DFT results

PBEsol, for the best-conducting or the mean polarisation gives AlTi2V2N3 [P63/mmc] (wavelength: 633, thickness: 10) (remark: above a zero of ε1 at 0.46 eV that is too damped to count) an energy of the lowest-lying plasmon mode for the most conducting or the mean polarization of 15.50 eV.

r2SCAN+rVV10, for the best-conducting or the mean polarisation predicts that orthorhombic Sn₂CuBa [Cmcm] (remark: above a zero of ε1 at 2.35 eV that is too damped to count) has an energy of the lowest-lying plasmon mode for the most conducting or the mean polarization of 11.43 eV.

r2SCAN, for the best-conducting or the mean polarisation predicts that orthorhombic AlFe₂Sc₆ [Immm] (remark: above a zero of ε1 at 0.72 eV that is too damped to count) has an energy of the lowest-lying plasmon mode for the most conducting or the mean polarization of 13.62 eV.

r2SCAN, for the best-conducting or the mean polarisation predicts that tetragonal AlMnFe₂ [I4/mmm] (remark: above a zero of ε1 at 0.31 eV that is too damped to count) has an energy of the lowest-lying plasmon mode for the most conducting or the mean polarization of 18.34 eV.

r2SCAN, for the best-conducting or the mean polarisation predicts that hexagonal Cu₄NiHo [P-6m2] (remark: above a zero of ε1 at 4.35 eV that is too damped to count) has an energy of the lowest-lying plasmon mode for the most conducting or the mean polarization of 12.92 eV.

r2SCAN, for the best-conducting or the mean polarisation gives Ti8C3N4 [R-3m] (remark: above a zero of ε1 at 2.18 eV that is too damped to count) an energy of the lowest-lying plasmon mode for the most conducting or the mean polarization of 12.81 eV.

PBEsol, for the best-conducting or the mean polarisation predicts that Sc4Se3S2 [C2/m] (wavelength: 555, thickness: 200) has an energy of the lowest-lying plasmon mode for the most conducting or the mean polarization of 1.45 eV.

r2SCAN, for the best-conducting or the mean polarisation predicts that Heusler Ni₂MgSb has an energy of the lowest-lying plasmon mode for the most conducting or the mean polarization of 1.29 eV.

r2SCAN, for the best-conducting or the mean polarisation predicts that WAs2 [C2/m] (remark: above a zero of ε1 at 1.44 eV that is too damped to count) has an energy of the lowest-lying plasmon mode for the most conducting or the mean polarization of 22.11 eV.

r2SCAN, for the best-conducting or the mean polarisation gives Mo2GaC MAX phase [P63/mmc] (remark: above a zero of ε1 at 1.04 eV that is too damped to count) an energy of the lowest-lying plasmon mode for the most conducting or the mean polarization of 22.98 eV.

r2SCAN, for the best-conducting or the mean polarisation gives monoclinic V₂CuTe₄ [C2/m] (remark: above a zero of ε1 at 0.68 eV that is too damped to count) an energy of the lowest-lying plasmon mode for the most conducting or the mean polarization of 17.74 eV.

r2SCAN+rVV10, for the best-conducting or the mean polarisation predicts that Nb3Mo3AlSn [Pmm2] (remark: above a zero of ε1 at 0.54 eV that is too damped to count) has an energy of the lowest-lying plasmon mode for the most conducting or the mean polarization of 20.29 eV.